1. tetragonal SiGe2N4 in No. 122: AM05 (remark: doubtful: it includes the strain energy of another functional's geometry) energy of mixing from Si3N4 and Ge3N4 in the I-43d structure -4.837 meV/atom
2. tetragonal ordered Si2.5Ge0.5N4 in No. 82: HSEsol (remark: doubtful: it includes the strain energy of another functional's geometry) energy of mixing from Si3N4 and Ge3N4 in the I-43d structure 3.719 meV/atom